Computed values

Q: What does HSE06 give for LaYN2 (lanthanum yttrium nitride) (R-3m)?
A: The computed E_g (direct) is 1.10 eV, the crystal density is 6.46 g/cm³ and the energy above the lowest-energy combination of other phases is 51 meV atom⁻¹.

Q: What does HSE06 give for RaNiO3 (radium nickel oxide) (R-3m)?
A: The computed E_g (direct) is 1.60 eV.

Task: estimate the r2SCAN+U result for BaZrS3 (barium zirconium sulfide) (P6_3/mmc).
Answer: computed E_g (direct) 0.69 eV
Experiment gives BaZrS3 (perovskite, Pnma) a band gap of 1.73 eV (direct, UV-Vis and photoluminescence).

Task: estimate the HSE06 result for (S2)(AsCl3) (P-1).
Answer: computed E_g (direct) 1.37 eV

Q: What does HSE06+D3 give for Cu2ZnTiTe4 (copper zinc titanium telluride) (I-42m)?
A: The computed E_g (direct) is 1.34 eV, the computed electronic band gap E_g with SOC included is 0.98 eV, the crystal density is 5.91 g/cm³ and the energy above the lowest-energy combination of other phases is 190 meV atom⁻¹.

Task: estimate the HSE06 result for ZnSc2O4 spinel.
Answer: computed E_g (direct) 4.88 eV

Q: What does HSE06 give for Cs2CdGeTe4 (I-42m)?
A: The computed E_g (direct) is 1.87 eV and the computed electronic band gap E_g with SOC included is 1.13 eV.

Task: estimate the HSE06 result for LiHfZrRh2CuSn2 (R3m).
Answer: computed E_g (direct) 0.85 eV

Task: estimate the HSE06 result for La2TiNbO3N3 (R3).
Answer: computed E_g (direct) 2.51 eV and computed electronic band gap E_g with SOC included 2.41 eV

Task: estimate the HSE06 result for AgAlSi2As4 (I-4).
Answer: computed E_g (direct) 1.44 eV and crystal density 4.57 g/cm³

Task: estimate the HSE06 result for Ba3Be4Si4B4O21 (Pmn2_1).
Answer: computed E_g (direct) 8.19 eV

Q: What does HSE06 give for NaLiBaGaAlO2N2 (P2/m)?
A: The computed E_g (direct) is 3.65 eV.

Task: estimate the r²SCAN result for NdCd3P3 (neodymium cadmium phosphide) (P6_3/mmc) (remark: 4f levels left out).
Answer: computed E_g (direct) 1.13 eV

Q: What does HSE06 give for Ni6ZrO8 (Fm-3m)?
A: The computed E_g (direct) is 3.54 eV.

Q: What does r2SCANh give for In3Sn3ReSi2O9 (R3m)?
A: The computed E_g (direct) is 2.54 eV, the computed electronic band gap E_g with SOC included is 2.29 eV, the crystal density is 7.25 g/cm³ and the energy above the lowest-energy combination of other phases is 125 meV atom⁻¹.

Q: What does HSE06 give for PdO2 (palladium oxide) (Fd-3m)?
A: The computed E_g (direct) is 3.20 eV and the computed electronic band gap E_g with SOC included is 3.20 eV.

Q: What does r²SCAN give for Ba2Ta2O7 (barium tantalum oxide) (Cmcm)?
A: The computed E_g (direct) is 3.46 eV.

Task: estimate the HSE06 result for Ru16Ge7Si9 (R3).
Answer: computed E_g (direct) 0.73 eV

Task: estimate the HSE06 result for In3GaS4 (indium gallium sulfide) (Pm).
Answer: computed E_g (direct) 2.57 eV

Q: What does HSE06 give for ScSiTe3 (R-3)?
A: The computed E_g (direct) is 1.76 eV.

Task: estimate the HSE06 result for α-Hg2MoO4 (C2/c).
Answer: computed E_g (direct) 3.07 eV, computed electronic band gap E_g with SOC included 2.93 eV, crystal density 7.87 g/cm³ and energy above the lowest-energy combination of other phases 24 meV atom⁻¹

Task: estimate the HSE06 result for PbSnSb2Te2 (P3m1).
Answer: computed E_g (direct) 0.54 eV

Task: estimate the HSE06 result for Tl2RuO4 (thallium ruthenium oxide) (Pnma).
Answer: computed E_g (direct) 2.13 eV

Q: What does HSE06 give for ZnGa2GeAs4 (I-42m)?
A: The computed E_g (direct) is 1.27 eV.